DFT results

Formula & System & Functional & Remark & Hf 4f7/2 chemical shift referenced to the substrate's own Hf 4f7/2 line [eV] \\
\hline
chlorinated monoclinic HfO$_2$(-111), with 2.3 terminal Cl and 6.9 bridging Cl per nm² & surface Hf atom (bonded to 4 O and 3 Cl, and to F of the adsorbate; 2.0 Å below the adsorbate-free surface's top heavy atom) beside reacted HF (split into F (on Hf) and H (on Cl)), coverage 0.76 per nm² & PBEsol ΔSCF on r²SCAN+rVV10 geometries & its lab check passed, but had no case like this; other products may be lower; less sure for a transition metal in a compound & 0.36 \\